Computed values

formula  symmetry  case  method  result  measured
Sb2S3 (antimony sulfide)  -  two-dimensional (2D) nanosheet, +1.6% uniaxial strain along the shortest lattice vector, other dimensions fixed  HSE06@PBE  calculated lowest direct band-gap energy E_dir 1.460 eV  -
MoO3 (molybdenum(VI) oxide)  -  two-dimensional (2D) nanosheet, uniaxial strain ε_yy = -0.5%, y in-plane and ⊥ shortest lattice vector  PBE  E_strained − E_unstrained 0.183 meV atom⁻¹; uniaxial stress as force per unit width (positive for tension) -0.448 N/m  -
Pb2SiSe4  P21/c  +3% [001] uniaxial strain, lateral dimensions fixed  r2SCAN  E_strained − E_unstrained 2.366 meV atom⁻¹; uniaxial tensile stress (negative in compression) 0.841 GPa  -
Ta11MgSi8  P4/m  -  PBE  density of states within about 0.4 eV of the Fermi energy 0.374 states/eV per atom  -
InLaSr2  Fm-3m  -  PBEsol  lowest optical phonon frequency at Γ (imaginary shown as negative) 48.68 1/cm  -
RuGe  Pm-3m  under uniaxial strain of +1.2% in the [001] direction  PET-OMat-S (machine-learned potential)  E_strained − E_unstrained 2.001 meV atom⁻¹; uniaxial tensile stress (negative in compression) 3.741 GPa  -
TiO2 (titania)  P6422  -  GFN1-xTB (tight binding)  conduction-band effective mass 2.01 m0  TiO2 (anatase, I41/amd): electron mass = 1 m_e (single crystal)
In4PO4Cl  C2/m  -  PBE  first-shell ⟨d⟩ at the In site 2.210 Å  -